With a calculation of effective masses (r2SCAN on HSE06's structure, without spin-orbit coupling), we obtain for YCuW2O8 [No. 13] an effective hole mass m$_h$* along the direction of smallest mass of 2.95 mₑ, a maximum eigenvalue of the hole effective-mass tensor of 9.06 mₑ, a separation ΔE between the top valence band and the next lower band at the hole band edge of 0.29 eV, a minimum energy separation to the next conduction band for states near the CBM of 0.05 eV, a minimum VB1–VB2 splitting over states near the VBM of 0.06 eV and an energy separation between the CBM and the opposite-spin conduction band edge of 0.00 eV. Calculations on ilmenite sodium metaantimonate with a calculation of effective masses (r2SCAN on HSE06's structure, without spin-orbit coupling) yield an effective hole mass m$_h$* along the direction of smallest mass of 8.52 mₑ, a maximum eigenvalue of the hole effective-mass tensor of 12.7 mₑ, a separation ΔE between the top valence band and the next lower band at the hole band edge of 0.14 eV, a minimum energy separation to the next conduction band for states near the CBM of 3.29 eV and a minimum VB1–VB2 splitting over states near the VBM of 0.01 eV. Calculations on γ-tellurium(IV) oxide with a calculation of effective masses (r2SCAN on HSE06's structure, without spin-orbit coupling) yield an effective hole mass m$_h$* along the direction of smallest mass of 2.03 mₑ, a maximum eigenvalue of the hole effective-mass tensor of 5.32 mₑ, a separation ΔE between the top valence band and the next lower band at the hole band edge of 0.57 eV, a minimum energy separation to the next conduction band for states near the CBM of 0.20 eV and a minimum VB1–VB2 splitting over states near the VBM of 0.32 eV. With DFT (r2SCAN), we obtain for ZrGeTe$_3$Se [P2$_1$/m] an effective hole mass m$_h$* along the direction of smallest mass of 0.18 mₑ, a maximum eigenvalue of the hole effective-mass tensor of 17.86 mₑ, a density of states effective mass of holes m$_{dh}$ of 1.19 mₑ, a separation ΔE between the top valence band and the next lower band at the hole band edge of 0.72 eV, a minimum VB1–VB2 splitting over states near the VBM of 0.46 eV and a depth of the highest opposite-spin valence state below the valence band maximum of 0.00 eV. Calculations on SiAsH [Cmc21] with a calculation of effective masses (r2SCAN on HSE06+D3's structure, without spin-orbit coupling) yield an effective hole mass m$_h$* along the direction of smallest mass of 0.85 mₑ, a maximum eigenvalue of the hole effective-mass tensor of 1.68 mₑ, a separation ΔE between the top valence band and the next lower band at the hole band edge of 0.43 eV, a minimum energy separation to the next conduction band for states near the CBM of 0.92 eV and a minimum VB1–VB2 splitting over states near the VBM of 0.15 eV. With a calculation of effective masses (r2SCAN on HSE06's structure, without spin-orbit coupling), we obtain for ordered PbHf$_{0.5}$Ti$_{0.5}$O$_3$ [I4mm] an effective hole mass m$_h$* along the direction of smallest mass of 0.47 mₑ, a maximum eigenvalue of the hole effective-mass tensor of 1.10 mₑ, a separation ΔE between the top valence band and the next lower band at the hole band edge of 0.60 eV, a minimum energy separation to the next conduction band for states near the CBM of 0.14 eV and a minimum VB1–VB2 splitting over states near the VBM of 0.48 eV. Calculations on ilmenite-type LiAsO3 [R-3] with a calculation of effective masses (r2SCAN on HSE06's structure, without spin-orbit coupling) yield an effective hole mass m$_h$* along the direction of smallest mass of 3.14 mₑ, a maximum eigenvalue of the hole effective-mass tensor of 7.00 mₑ, a separation ΔE between the top valence band and the next lower band at the hole band edge of 0.14 eV, a minimum energy separation to the next conduction band for states near the CBM of 1.94 eV and a minimum VB1–VB2 splitting over states near the VBM of 0.01 eV. Calculations on TlCuZrSe$_3$ [Cmcm] with a calculation of effective masses (r2SCAN on HSE06's structure, without spin-orbit coupling) yield an effective hole mass m$_h$* along the direction of smallest mass of 0.23 mₑ, a maximum eigenvalue of the hole effective-mass tensor of 37.3 mₑ, a separation ΔE between the top valence band and the next lower band at the hole band edge of 0.31 eV, a minimum energy separation to the next conduction band for states near the CBM of 0.03 eV, a minimum VB1–VB2 splitting over states near the VBM of 0.24 eV and an energy separation between the CBM and the opposite-spin conduction band edge of 0.00 eV.